Calculated properties

formula  space group  theory  K0 [GPa]
Ca2MgCoRh  C2/c  PBEsol  62
In3AlGaSbAs4  Cm  MACE-MPA-0+D3(BJ) (machine-learned potential)  58
Y4Hf2As3P3  Cm  PET-OMat-S (machine-learned potential)  95
ordered In0.75Ga0.25As0.25Sb0.75  R3m, No. 160  PBEsol  47